Computed values

LDA run on orthorhombic VTiSi₂ (vanadium titanium silicide) (Pmmm, orthorhombic) finished: lattice constant a = 3.387 Å, lattice constant b = 3.746 Å, lattice constant c = 4.114 Å, density = 4.930 g/cm³, mean distance to the nearest neighbour = 2.525 Å
PBE run on tetragonal Fe₃Ni₂ intermetallic (P4/mmm, tetragonal) finished: lattice constant a = 2.500 Å, lattice constant c = 18.25 Å, density = 8.294 g/cm³, mean distance to the nearest neighbour = 2.500 Å
r²SCAN run on orthorhombic HfO₂ (hafnium oxide) (Pca2₁, orthorhombic), under 2.5 GPa finished: lattice constant a = 5.203 Å, lattice constant b = 4.993 Å, lattice constant c = 5.018 Å, density = 10.72 g/cm³, mean distance to the nearest neighbour = 2.048 Å, shortest distance from O to its first shell of neighbours = 2.020 Å [observed: HfO2 (phase not stated) at ambient pressure: density = 10.1 g/cm³]
PBE+U run on Eu12Pd6Ge (Im-3) finished: lattice constant a = 10.65 Å
PBE run on GaAlN2 (P3m1), P3m1 order with 25% unlike pairs finished: lattice constant a = 3.173 Å, lattice constant c = 10.28 Å, density = 4.624 g/cm³, mean distance to the nearest neighbour = 1.925 Å
PBEsol run on monoclinic Ge1 Ni2 Pd2 Si3 (Pm, monoclinic), ε_biax = +3% in the (001) plane finished: lattice constant a = 5.563 Å, lattice constant b = 3.523 Å, lattice constant c = 5.683 Å, density = 7.262 g/cm³, mean distance to the nearest neighbour = 2.361 Å, shortest distance from Pd to its first shell of neighbours = 2.344 Å
PBE run on Pb6S5Se (P-3m1), +4.5% biaxial strain in the (0001) plane finished: lattice constant a = 4.464 Å, lattice constant c = 19.98 Å, density = 7.137 g/cm³, mean distance to the nearest neighbour = 3.062 Å, shortest distance from Se to its first shell of neighbours = 3.130 Å, longest distance from Se to its first shell of neighbours = 3.130 Å
PBE run on tetragonal Pb₃ZrTi₂O₉ (lead zirconium titanium oxide) (P4mm, tetragonal), ε_biax = +2.25% in the (001) plane finished: lattice constant a = 4.010 Å, lattice constant c = 13.04 Å, density = 7.542 g/cm³, mean distance to the nearest neighbour = 2.055 Å, shortest distance from Zr to its first shell of neighbours = 1.952 Å, longest distance from Zr to its first shell of neighbours = 2.078 Å